Relaxed structures from a DFT study of an N vacancy near the interface of SiO2 on the polar faces of Al0.25Ga0.75N

They can include metastable forms and reference structures, such as a clean host or a free molecule. Learned potentials proposed many of the starting structures, and made any amorphous part.

A periodic cell (Al20Ga59H6N74O73Si33, charge -4, net moment 1 μB), relaxed in r2SCAN:
265
Lattice="11.4786 0 0 -0.4415 11.4701 0 0.8757 -0.6175 24.9292" pbc="T T T"
N 2.299 8.804 0.39
N 8.494 7.13 0.469
N 4.633 11.023 0.532
N 9.414 4.114 0.63
N 5.421 7.891 0.638
N 6.25 4.845 0.699
N 3.31 5.665 0.666
N 0.171 6.401 0.656
N 1.883 0.381 0.815
N 7.24 1.864 0.822
N 1.043 3.348 0.809
N 10.76 9.525 0.806
N 7.794 10.301 0.811
N 10.387 1.094 0.891
N 4.14 2.643 0.903
Ga 8.041 5.358 1.243
Ga 1.934 6.987 1.243
Ga 10.305 7.667 1.221
Ga 4.094 9.26 1.193
Ga 6.793 0.05 1.334
Ga 3.752 0.797 1.294
Ga 11.165 4.657 1.319
Al 5.029 6.127 1.344
Ga 7.224 8.48 1.291
Al 1.06 10.025 1.254
Al 0.605 1.615 1.442
Ga 9.024 2.354 1.388
Ga 2.799 3.925 1.401
Al 9.498 10.815 1.419
Ga 5.916 3.121 1.47
N 3.741 0.805 3.245
N 8.049 5.392 3.214
N 5.023 6.159 3.235
N 1.992 6.951 3.216
N 10.296 7.668 3.184
N 7.177 8.437 3.221
N 4.122 9.17 3.178
N 1.117 9.933 3.154
N 6.79 0.046 3.265
N 0.646 1.596 3.293
N 8.994 2.359 3.317
N 2.827 3.945 3.324
N 11.188 4.637 3.253
N 9.466 10.749 3.277
N 5.922 3.158 3.371
Al 5.444 7.93 3.832
Al 2.394 8.701 3.846
Ga 1.97 0.273 3.87
Ga 10.345 1.074 3.925
Ga 4.139 2.598 3.94
Ga 1.054 3.386 3.943
Ga 9.414 4.16 3.921
Al 6.336 4.92 3.91
Al 3.281 5.691 3.898
Ga 0.185 6.426 3.873
Ga 8.535 7.169 3.876
Ga 10.801 9.45 3.855
Ga 7.68 10.229 3.898
Ga 4.588 10.967 3.896
Ga 7.226 1.831 3.952
N 5.454 7.949 5.714
N 2.413 8.663 5.742
N 1.966 0.273 5.794
N 10.348 1.056 5.843
N 6.353 4.905 5.793
N 3.257 5.684 5.79
N 0.216 6.382 5.834
N 8.555 7.179 5.818
N 10.795 9.451 5.79
N 7.653 10.256 5.833
N 4.622 10.934 5.831
N 7.215 1.788 5.868
N 4.138 2.58 5.861
N 1.026 3.385 5.863
N 9.476 4.159 5.855
Al 1.96 6.92 6.423
Al 4.158 9.167 6.394
Ga 1.091 9.959 6.445
Al 6.78 0.029 6.458
Ga 3.734 0.758 6.499
Ga 0.655 1.556 6.475
Ga 9.004 2.341 6.454
Ga 5.912 3.121 6.504
Ga 2.816 3.883 6.484
Al 11.216 4.631 6.469
Ga 8.105 5.4 6.519
Ga 5.035 6.184 6.494
Ga 10.334 7.677 6.456
Ga 7.203 8.45 6.459
Ga 9.457 10.724 6.451
N 4.185 9.035 8.228
N 6.801 0.064 8.307
N 11.221 4.592 8.346
N 1.954 6.875 8.313
N 3.701 0.795 8.409
N 0.694 1.507 8.394
N 9.017 2.342 8.356
N 5.883 3.157 8.441
N 2.853 3.827 8.413
N 10.313 7.691 8.392
N 7.178 8.424 8.403
N 1.106 10.001 8.38
N 9.476 10.712 8.379
N 8.067 5.379 8.465
N 5.096 6.15 8.467
Ga 2.424 8.685 8.944
Ga 10.356 1.067 8.957
Ga 7.241 1.841 9.032
Al 4.147 2.54 9.008
Ga 0.163 6.391 8.961
Ga 7.648 10.25 8.968
Al 2.002 0.267 9.09
Ga 1.072 3.302 9.073
Ga 9.452 4.107 9.051
Al 6.346 4.879 9.141
Ga 3.306 5.606 9.051
Ga 8.539 7.191 9.095
Al 5.46 7.935 9.061
Ga 10.836 9.463 9.059
Ga 4.599 10.922 9.19
N 4.123 2.525 10.832
N 1.907 0.268 10.945
N 10.323 1.104 10.864
N 7.373 2.026 10.94
N 0.19 6.42 10.883
N 2.361 8.591 10.915
N 7.679 10.305 10.881
N 1.017 3.226 11.02
N 9.491 4.099 10.968
N 3.24 5.625 11.032
N 8.545 7.22 11.031
N 5.41 8.052 11.022
N 10.838 9.495 11.03
N 6.333 4.933 11.089
Al 1.915 6.868 11.249
Al 4.028 9.421 11.227
Ga 9.459 10.78 11.304
Ga 6.682 0.239 11.464
Ga 4.133 0.487 11.649
Al 0.591 1.419 11.59
Al 9.076 2.354 11.593
Ga 5.842 3.049 11.552
Ga 11.262 4.62 11.556
Ga 2.833 3.7 11.666
Ga 8.177 5.388 11.66
Ga 10.346 7.706 11.711
Ga 7.238 8.569 11.651
Ga 1.196 10.004 11.715
Ga 4.994 6.226 11.768
O 5.279 2.3 13.148
O 7.095 0.074 13.237
O 11.655 0.843 13.21
H 2.758 3.766 13.195
H 10.498 7.778 13.229
O 9.356 2.114 13.294
O 11.395 5.119 13.311
O 8.69 5.315 13.411
O 7.528 8.978 13.424
O 1.677 9.646 13.484
O 4.979 6.18 13.631
Si 10.281 1.032 14.054
Si 7.458 10.46 14.068
Si 10.081 5.294 14.207
O 9.023 11.059 14.211
Si 5.265 2.475 14.712
O 3.337 7.907 14.662
Si 2.69 9.401 14.689
O 3.956 10.432 14.758
O 6.395 3.633 14.937
Si 4.134 6.53 14.95
O 3.776 2.89 15.235
O 2.965 5.412 15.235
O 10.11 6.621 15.206
O 10.128 4.104 15.31
O 10.709 1.56 15.545
O 6.596 10.375 15.478
O 5.633 1.162 15.591
O 1.165 3.4 15.74
Si 5.124 11.021 15.719
Si 2.699 3.926 15.821
Si 11.084 3.054 16.042
O 7.762 5.72 16.002
O 1.93 9.522 16.122
Si 7.143 4.215 16.208
Si 8.977 6.781 16.321
O 5.028 6.655 16.371
O 8.625 8.371 16.53
O 10.885 9.782 16.694
O 8.151 3.11 16.817
O 4.669 10.643 17.245
O 5.98 4.39 17.337
Si 0.882 9.451 17.305
Si 9.422 9.53 17.343
O 2.983 3.997 17.401
O 10.643 3.139 17.636
O 8.525 10.865 17.587
Si 5.568 5.902 17.729
O 9.475 6.329 17.807
O 0.9 7.975 18.023
Si 9.089 3.065 18.132
O 1.294 10.585 18.413
O 6.901 6.443 18.553
Si 5.243 -0.365 18.775
Si 3.123 4.735 18.796
O 4.367 5.785 18.81
Si 8.368 0.141 18.918
O 8.836 1.683 18.926
O 9.815 9.073 18.863
O 6.781 0.037 19.029
O 4.364 0.987 19.02
Si 8.408 5.904 18.952
O 8.595 4.289 19.102
O 1.798 5.621 19.085
Si 1.313 7.138 19.353
O 4.348 9.852 19.733
O 3.366 3.511 19.82
Si 1.588 -0.28 19.91
O 2.537 7.937 20.03
O 2.038 1.27 20.058
Si 3.54 1.925 20.067
Si 9.848 9.955 20.227
O 8.524 10.868 20.24
O 8.847 6.598 20.335
O 11.53 -0.482 20.356
O 11.527 6.955 20.357
Si 3.23 9.217 20.729
O 2.103 10.369 20.922
Si 10.13 7.207 21.106
O 9.944 8.8 21.335
O 4.384 1.896 21.439
O 5.806 -0.289 22.032
O 3.661 8.706 22.215
Si 5.259 1.124 22.541
O 10.105 6.483 22.575
O 6.159 8.593 23.089
O 5.366 4.157 23.168
O 11.478 4.262 23.211
O 1.597 7.271 23.159
O 6.455 1.9 23.314
O 10.234 1.886 23.309
O 8.789 4.053 23.311
O 2.767 4.661 23.282
O 1.551 0.839 23.429
O 7.402 6.216 23.358
O 4.681 6.572 23.478
Si 2.712 8.357 23.52
Ga 6.019 10.331 23.491
O 7.77 10.864 23.499
Ga 1.205 5.54 23.647
O 8.712 8.299 23.567
O 1.978 9.825 23.639
O 10.338 10.319 23.576
O 4.12 0.618 23.652
Si 10.222 3.429 23.748
Ga 7.028 3.681 23.701
Si 8.946 6.715 23.688
Si 4.216 5.034 23.804
Si 6.15 7.203 23.799
Ga 11.292 0.559 23.858
Si 2.714 -0.092 23.992
Si 8.869 9.831 23.981
H 8.079 1.216 24.727
H 1.949 2.717 24.714
H 11.58 8.996 24.716
H 5.105 2.067 24.82

A periodic cell (Al20Ga59H6N74O73Si33, charge -3), relaxed in r2SCAN:
265
Lattice="11.4786 0 0 -0.4415 11.4701 0 0.8757 -0.6175 24.9292" pbc="T T T"
N 2.308 8.802 0.408
N 8.494 7.134 0.479
N 4.63 11.027 0.541
N 9.415 4.119 0.639
N 5.425 7.895 0.646
N 6.251 4.852 0.703
N 3.306 5.674 0.673
N 0.168 6.406 0.66
N 1.888 0.386 0.821
N 7.238 1.869 0.824
N 1.044 3.355 0.808
N 10.757 9.522 0.805
N 7.791 10.302 0.818
N 10.388 1.097 0.889
N 4.142 2.654 0.901
Ga 8.04 5.359 1.245
Ga 1.93 6.987 1.243
Ga 10.305 7.671 1.222
Ga 4.101 9.264 1.195
Al 1.057 10.031 1.247
Ga 6.795 0.055 1.332
Ga 3.751 0.809 1.29
Ga 11.167 4.66 1.319
Al 5.029 6.13 1.346
Ga 7.226 8.485 1.289
Al 0.606 1.62 1.439
Ga 9.026 2.355 1.385
Ga 2.799 3.93 1.401
Al 9.499 10.819 1.415
Ga 5.916 3.128 1.47
N 1.116 9.939 3.148
N 3.742 0.809 3.239
N 11.19 4.643 3.249
N 8.051 5.398 3.211
N 5.023 6.164 3.232
N 1.991 6.958 3.208
N 10.296 7.672 3.18
N 7.182 8.439 3.214
N 4.122 9.177 3.169
N 6.791 0.048 3.26
N 0.647 1.601 3.289
N 8.995 2.362 3.312
N 2.827 3.949 3.321
N 9.468 10.753 3.271
N 5.923 3.161 3.368
Al 5.446 7.934 3.828
Al 2.392 8.709 3.844
Ga 1.97 0.279 3.867
Ga 10.347 1.079 3.923
Ga 4.139 2.603 3.939
Ga 1.054 3.389 3.942
Ga 9.415 4.163 3.919
Al 6.336 4.924 3.91
Al 3.281 5.695 3.896
Ga 0.185 6.431 3.872
Ga 8.536 7.173 3.878
Ga 10.802 9.457 3.852
Ga 7.683 10.233 3.893
Ga 4.588 10.975 3.895
Ga 7.227 1.835 3.95
N 5.456 7.956 5.705
N 2.413 8.67 5.734
N 1.968 0.279 5.787
N 10.348 1.063 5.837
N 9.475 4.166 5.847
N 6.353 4.912 5.789
N 3.256 5.692 5.783
N 0.217 6.39 5.824
N 8.556 7.185 5.812
N 10.798 9.456 5.78
N 7.654 10.259 5.821
N 4.622 10.94 5.824
N 7.215 1.794 5.861
N 4.138 2.585 5.855
N 1.026 3.392 5.857
Al 1.962 6.929 6.424
Al 4.159 9.171 6.394
Ga 1.093 9.966 6.446
Ga 9.458 10.73 6.447
Al 6.783 0.033 6.454
Ga 3.735 0.763 6.502
Ga 0.656 1.562 6.475
Ga 9.005 2.346 6.453
Ga 5.912 3.127 6.503
Ga 2.817 3.891 6.484
Al 11.217 4.638 6.466
Ga 8.104 5.406 6.518
Ga 5.034 6.192 6.495
Ga 10.335 7.685 6.457
Ga 7.204 8.456 6.459
N 4.186 9.037 8.221
N 6.809 0.069 8.298
N 11.222 4.602 8.339
N 1.954 6.884 8.308
N 3.706 0.8 8.409
N 0.696 1.513 8.39
N 9.019 2.348 8.351
N 5.883 3.162 8.434
N 2.853 3.836 8.407
N 10.315 7.698 8.386
N 7.18 8.43 8.396
N 1.107 10.007 8.376
N 9.479 10.716 8.369
N 8.068 5.385 8.457
N 5.096 6.155 8.46
Ga 2.427 8.694 8.948
Ga 10.356 1.07 8.955
Ga 7.241 1.846 9.028
Al 4.148 2.549 9.008
Ga 9.454 4.114 9.048
Ga 0.166 6.399 8.964
Ga 7.654 10.255 8.968
Al 2.006 0.273 9.09
Ga 1.072 3.311 9.071
Al 6.346 4.885 9.14
Ga 3.304 5.616 9.052
Ga 8.542 7.197 9.094
Al 5.461 7.941 9.061
Ga 10.836 9.471 9.063
Ga 4.611 10.929 9.196
N 4.119 2.539 10.83
N 1.916 0.278 10.948
N 10.322 1.108 10.857
N 7.365 2.025 10.936
N 0.192 6.43 10.883
N 2.366 8.606 10.918
N 7.684 10.307 10.876
N 1.016 3.235 11.013
N 9.489 4.105 10.96
N 3.239 5.636 11.027
N 8.547 7.224 11.024
N 5.41 8.056 11.017
N 10.838 9.505 11.03
N 6.333 4.937 11.085
Al 4.037 9.434 11.226
Al 1.916 6.881 11.26
Ga 9.458 10.788 11.325
Ga 6.678 0.233 11.446
Al 0.589 1.43 11.585
Al 9.072 2.359 11.586
Ga 5.841 3.057 11.558
Ga 11.258 4.628 11.555
Ga 7.238 8.569 11.647
Ga 4.091 0.533 11.665
Ga 2.828 3.717 11.666
Ga 8.176 5.393 11.66
Ga 10.345 7.713 11.714
Ga 1.192 10.011 11.722
Ga 4.993 6.232 11.771
O 5.266 2.287 13.142
O 7.051 0.047 13.221
O 11.649 0.846 13.198
H 2.756 3.774 13.194
H 10.493 7.789 13.232
O 9.347 2.118 13.284
O 11.394 5.126 13.307
O 8.691 5.319 13.405
O 7.519 8.967 13.418
O 1.683 9.656 13.484
O 4.973 6.176 13.628
Si 10.273 1.035 14.04
Si 7.443 10.452 14.054
Si 10.081 5.293 14.207
O 9.011 11.059 14.155
Si 5.26 2.47 14.711
O 3.327 7.9 14.654
Si 2.69 9.396 14.695
O 3.961 10.421 14.759
O 6.395 3.625 14.925
Si 4.128 6.525 14.95
O 3.773 2.887 15.232
O 2.962 5.405 15.235
O 10.11 6.616 15.208
O 10.125 4.094 15.299
O 10.696 1.55 15.534
O 6.602 10.379 15.475
O 5.63 1.157 15.588
O 1.159 3.387 15.729
Si 5.126 11.017 15.72
Si 2.692 3.919 15.82
Si 11.078 3.044 16.034
O 7.762 5.713 15.999
O 1.931 9.518 16.128
Si 7.14 4.208 16.201
Si 8.977 6.774 16.323
O 5.025 6.654 16.367
O 8.627 8.364 16.534
O 10.888 9.773 16.706
O 8.145 3.103 16.812
O 4.674 10.64 17.248
O 5.972 4.385 17.324
Si 0.886 9.445 17.313
O 2.965 3.989 17.403
Si 9.424 9.519 17.351
O 10.639 3.129 17.627
O 8.527 10.854 17.594
Si 5.565 5.896 17.723
O 9.474 6.323 17.81
O 0.909 7.97 18.035
Si 9.086 3.056 18.126
O 1.299 10.576 18.426
O 6.899 6.432 18.554
Si 5.246 -0.372 18.779
Si 3.119 4.729 18.794
O 4.362 5.779 18.803
Si 8.37 0.135 18.921
O 8.835 1.677 18.925
O 9.817 9.063 18.873
O 6.784 0.026 19.04
O 4.367 0.978 19.032
Si 8.406 5.892 18.951
O 8.593 4.279 19.1
O 1.798 5.614 19.102
Si 1.316 7.132 19.364
O 4.35 9.847 19.742
O 3.37 3.506 19.82
Si 1.591 -0.287 19.921
O 2.039 1.263 20.071
Si 3.54 1.922 20.069
O 2.537 7.928 20.055
Si 9.848 9.948 20.233
O 8.528 10.868 20.247
O 8.847 6.58 20.342
O 11.536 -0.497 20.376
O 11.53 6.957 20.373
Si 3.232 9.214 20.736
O 2.108 10.368 20.941
Si 10.126 7.202 21.105
O 9.927 8.793 21.346
O 4.379 1.9 21.45
O 5.813 -0.282 22.039
O 3.667 8.712 22.232
Si 5.26 1.131 22.542
O 10.106 6.484 22.586
O 6.155 8.602 23.111
O 5.366 4.163 23.182
O 11.481 4.261 23.226
O 1.603 7.271 23.181
O 6.454 1.907 23.325
O 10.228 1.887 23.325
O 8.791 4.062 23.328
O 2.766 4.662 23.295
O 1.554 0.837 23.438
O 7.4 6.216 23.37
O 4.68 6.58 23.491
Si 2.721 8.356 23.529
Ga 6.02 10.341 23.494
O 7.769 10.872 23.519
Ga 1.204 5.541 23.645
O 8.703 8.298 23.585
O 10.339 10.316 23.59
O 4.128 0.613 23.662
Ga 7.03 3.686 23.7
Si 8.946 6.715 23.692
O 1.982 9.819 23.669
Si 10.222 3.43 23.756
Si 4.214 5.04 23.809
Si 6.151 7.206 23.806
Ga 11.293 0.558 23.852
Si 2.72 -0.092 23.995
Si 8.867 9.831 23.986
H 8.078 1.221 24.729
H 1.949 2.725 24.713
H 11.576 8.993 24.715
H 5.109 2.077 24.818

A periodic cell (Al20Ga59H6N74O73Si33, charge +1), relaxed in r2SCAN:
265
Lattice="11.4786 0 0 -0.4415 11.4701 0 0.8757 -0.6175 24.9292" pbc="T T T"
N 8.46 7.166 0.498
N 2.268 8.829 0.459
N 4.588 11.049 0.589
N 9.372 4.145 0.689
N 3.264 5.705 0.726
N 0.131 6.435 0.705
N 5.387 7.918 0.696
N 6.208 4.88 0.755
N 7.747 10.309 0.846
N 1.847 0.397 0.868
N 10.342 1.119 0.937
N 7.192 1.888 0.873
N 1.003 3.379 0.853
N 10.722 9.546 0.85
N 4.1 2.679 0.961
Ga 10.26 7.696 1.235
Ga 4.062 9.286 1.222
Ga 6.757 0.068 1.349
Ga 3.709 0.83 1.31
Ga 11.125 4.687 1.336
Ga 7.998 5.393 1.254
Ga 1.89 7.018 1.271
Ga 7.184 8.501 1.312
Al 1.019 10.05 1.287
Ga 8.982 2.378 1.403
Ga 2.755 3.961 1.426
Al 4.987 6.16 1.383
Al 9.452 10.838 1.432
Al 0.564 1.639 1.459
Ga 5.878 3.155 1.501
N 8.003 5.432 3.247
N 10.244 7.7 3.22
N 4.075 9.207 3.233
N 1.072 9.96 3.209
N 6.742 0.067 3.308
N 3.695 0.831 3.294
N 0.599 1.621 3.326
N 11.142 4.672 3.287
N 4.974 6.203 3.289
N 1.943 6.994 3.266
N 7.125 8.465 3.266
N 9.414 10.772 3.31
N 8.944 2.386 3.35
N 5.879 3.188 3.418
N 2.778 3.98 3.365
Ga 1.917 0.302 3.878
Ga 10.293 1.101 3.92
Ga 4.09 2.634 3.936
Ga 1.002 3.415 3.939
Ga 9.362 4.192 3.915
Al 6.288 4.96 3.921
Al 3.231 5.73 3.915
Ga 0.136 6.462 3.877
Ga 8.482 7.204 3.891
Al 5.39 7.97 3.875
Al 2.353 8.737 3.889
Ga 10.753 9.48 3.862
Ga 7.632 10.251 3.912
Ga 4.543 10.996 3.917
Ga 7.181 1.854 3.958
N 1.908 0.299 5.835
N 6.293 4.955 5.823
N 3.202 5.732 5.827
N 5.376 8.006 5.802
N 2.381 8.706 5.829
N 10.75 9.485 5.817
N 10.288 1.082 5.86
N 7.164 1.814 5.9
N 4.085 2.623 5.884
N 0.968 3.413 5.874
N 9.413 4.191 5.866
N 0.16 6.426 5.862
N 8.487 7.225 5.851
N 7.594 10.279 5.878
N 4.57 10.977 5.903
Ga 8.957 2.374 6.439
Ga 2.75 3.931 6.449
Al 11.155 4.664 6.441
Al 1.899 6.956 6.441
Ga 9.403 10.751 6.44
Al 6.744 0.063 6.463
Ga 3.669 0.817 6.452
Ga 0.585 1.592 6.456
Ga 5.871 3.163 6.47
Ga 8.055 5.439 6.507
Ga 4.979 6.224 6.513
Ga 10.269 7.716 6.451
Ga 7.139 8.479 6.503
Al 4.104 9.228 6.472
Ga 1.032 9.984 6.465
N 11.161 4.619 8.325
N 6.748 0.084 8.374
N 3.639 0.86 8.431
N 0.622 1.531 8.402
N 8.959 2.356 8.362
N 5.843 3.198 8.427
N 2.783 3.88 8.392
N 1.905 6.927 8.361
N 10.235 7.737 8.402
N 4.138 9.219 8.436
N 1.05 10.02 8.447
N 9.407 10.728 8.384
N 8.017 5.416 8.463
N 5.028 6.224 8.53
N 7.081 8.45 8.484
Al 4.1 2.658 8.93
Ga 0.066 6.417 8.917
Al 1.913 0.309 9.01
Ga 10.281 1.065 8.956
Ga 7.194 1.896 8.999
Ga 1.005 3.343 9.026
Ga 9.395 4.135 9.006
Ga 3.245 5.634 9.04
Ga 2.358 8.703 9.012
Ga 7.632 10.242 8.998
Ga 4.553 11.044 8.969
Al 6.308 4.915 9.112
Ga 8.475 7.212 9.102
Ga 10.741 9.494 9.072
Al 5.378 7.985 9.202
N 4.087 2.643 10.774
N 11.532 6.403 10.832
N 1.998 0.293 10.94
N 10.285 1.07 10.861
N 7.258 1.897 10.947
N 9.409 4.062 10.922
N 7.621 10.256 10.924
N 0.972 3.235 10.975
N 3.17 5.621 11.048
N 8.481 7.226 11.046
N 2.289 8.527 10.998
N 6.332 4.867 11.059
N 10.782 9.536 11.072
Ga 3.893 0.797 11.214
Al 1.767 6.779 11.187
N 5.275 8.015 11.236
Ga 6.778 0.14 11.493
Al 0.553 1.461 11.535
Al 9.024 2.333 11.538
Ga 11.168 4.593 11.523
Ga 9.394 10.798 11.532
Ga 5.815 3.043 11.593
Ga 1.139 9.997 11.577
Ga 2.733 3.756 11.673
Ga 8.161 5.379 11.658
Ga 10.284 7.694 11.732
Ga 7.174 8.503 11.734
Ga 4.988 6.066 11.753
Al 3.736 8.688 12.168
O 11.698 0.845 13.14
O 5.218 2.108 13.092
O 6.8 -0.176 13.242
O 9.333 2.135 13.231
H 2.751 3.653 13.19
O 11.466 5.139 13.235
H 10.539 7.827 13.237
O 2.603 9.84 13.158
O 8.781 5.349 13.351
O 7.496 8.892 13.497
O 5.111 5.899 13.577
O 9.014 11.057 13.724
Si 10.303 1.072 13.945
Si 7.447 10.405 14.036
O 3.638 7.879 14.118
Si 10.162 5.284 14.171
Si 5.307 2.438 14.672
Si 3.053 9.37 14.689
O 6.527 3.527 14.768
Si 4.26 6.413 14.829
O 4.339 10.244 14.969
O 2.966 5.464 15.118
O 3.857 2.979 15.166
O 10.18 4.027 15.179
O 10.224 6.585 15.173
O 10.701 1.499 15.453
O 5.651 1.168 15.62
O 1.208 3.34 15.6
O 6.909 10.566 15.56
Si 2.71 3.956 15.748
O 7.851 5.703 15.875
O 2.011 9.236 15.881
Si 5.389 11.064 15.902
Si 11.128 3.006 15.965
Si 7.219 4.194 16.066
O 5.071 6.718 16.228
Si 9.064 6.755 16.274
O 8.76 8.359 16.473
O 11.067 9.669 16.675
O 8.194 3.111 16.757
O 5.971 4.418 17.088
Si 1.071 9.3 17.239
O 2.927 4.082 17.316
Si 9.59 9.458 17.349
O 4.945 10.628 17.379
O 10.696 3.121 17.537
Si 5.64 5.914 17.599
O 8.761 10.833 17.604
O 9.548 6.28 17.745
O 1.1 7.858 17.997
Si 9.146 3.056 18.074
O 1.619 10.466 18.242
O 6.98 6.406 18.423
Si 3.226 4.719 18.743
O 4.434 5.81 18.658
Si 8.604 0.105 18.948
O 8.939 1.674 18.865
Si 8.48 5.883 18.902
O 9.944 8.957 18.852
Si 5.499 -0.462 18.95
O 8.653 4.27 19.049
O 7.042 -0.111 19.163
O 4.651 0.901 19.173
O 1.928 5.555 19.207
Si 1.423 7.073 19.407
Si 1.835 -0.335 19.731
O 3.621 3.459 19.658
O 2.201 1.241 19.817
O 4.572 9.706 19.811
Si 3.691 1.893 20.034
O 2.603 7.923 20.098
Si 10.067 9.883 20.191
O 11.354 10.85 20.158
O 8.907 6.595 20.282
O 11.591 6.889 20.349
O 8.825 10.894 20.262
Si 3.363 9.18 20.771
O 2.331 10.427 20.84
Si 10.19 7.168 21.093
O 10.098 8.769 21.342
O 4.309 1.937 21.523
O 5.767 -0.241 22.072
O 3.68 8.713 22.3
Si 5.214 1.167 22.599
O 10.081 6.465 22.578
O 5.332 4.189 23.231
O 1.571 7.296 23.223
O 6.149 8.632 23.17
O 11.456 4.272 23.288
O 2.732 4.682 23.346
O 6.412 1.931 23.391
O 10.17 1.909 23.385
O 8.756 4.103 23.388
O 7.372 6.246 23.405
O 1.52 0.871 23.5
O 4.649 6.607 23.545
Ga 5.986 10.373 23.516
O 8.173 -0.566 23.57
O 8.717 8.324 23.563
Si 2.69 8.379 23.564
O 10.31 10.344 23.636
O 4.101 0.634 23.732
Ga 6.995 3.711 23.732
Ga 1.173 5.564 23.675
Si 8.927 6.737 23.686
O 1.956 9.846 23.677
Si 10.184 3.455 23.798
Si 4.18 5.067 23.849
Si 6.123 7.229 23.844
Ga 11.254 0.588 23.884
Si 2.685 -0.071 24.031
Si 8.833 9.85 24.001
H 8.028 1.242 24.776
H 1.91 2.747 24.756
H 11.547 9.023 24.758
H 5.073 2.103 24.877
